{"compound": "WSTe", "system": "freestanding sheet, two layers, parallel, S over W", "method": "optB86b-vdW", "remark": "doubtful", "IP [eV]": 3.36}
{"compound": "MoTe2", "system": "sheet, two layers, parallel, Te over Te", "method": "optB86b-vdW", "IP [eV]": 5.04}
{"compound": "In2SeS", "system": "sheet, two layers, turned 180°, Se over a hollow", "method": "r2SCAN+D3(BJ)", "remark": "doubtful", "IP [eV]": 6.23}
{"compound": "GeSSe", "system": "freestanding sheet, two layers, turned 180°, Se over Se", "method": "PBE+D3(BJ)", "remark": "doubtful", "IP [eV]": 6.00}
{"compound": "WTe2", "system": "freestanding sheet, two layers, parallel, Te over a hollow", "method": "rev-vdW-DF2", "remark": "doubtful", "IP [eV]": 4.86}
{"compound": "InGaSe2", "system": "sheet, two layers, turned 180°, Se over In", "method": "HSEsol", "remark": "doubtful", "IP [eV]": 6.25}
{"compound": "PbI2", "system": "freestanding sheet", "method": "r2SCAN+D3(BJ)", "IP [eV]": 6.65}
{"compound": "BiSbSTe2", "system": "freestanding sheet, two layers, parallel, Te over Sb", "method": "r2SCAN+rVV10", "remark": "doubtful", "IP [eV]": 6.21}
{"compound": "SbBiSeTe2", "system": "sheet, two layers, parallel, Te over Se", "method": "r2SCAN+rVV10", "remark": "doubtful", "IP [eV]": 5.10}
{"compound": "Bi2SeTe2", "system": "freestanding sheet, two layers, turned 180°, Te over Te", "method": "HSE06@PBE", "remark": "doubtful", "IP [eV]": 5.95}
{"compound": "ScSbSe2Te", "system": "freestanding sheet, two layers, parallel, Te over Sb", "method": "DFT (LDA)", "remark": "doubtful", "IP [eV]": 4.12}
{"compound": "ZrSeTe", "system": "freestanding sheet, two layers, parallel, Te over a hollow", "method": "HSEsol", "remark": "doubtful", "IP [eV]": 5.72}
{"compound": "ScSbSeTe2", "system": "freestanding sheet, two layers, turned 180°, Te over Se", "method": "PBE+D3(BJ)", "remark": "doubtful", "IP [eV]": 5.61}
{"compound": "WSSe", "system": "freestanding sheet, two layers, parallel, Se over W", "method": "HSE06@PBE", "remark": "doubtful", "IP [eV]": 5.88}
{"compound": "InTe", "system": "freestanding sheet, two layers, turned 180°, Te over In", "method": "PBE+D3(BJ)", "IP [eV]": 5.05}
{"compound": "ZrS2", "system": "freestanding sheet, two layers, turned 180°, S over a deeper S", "method": "DFT-r2SCAN", "IP [eV]": 6.67}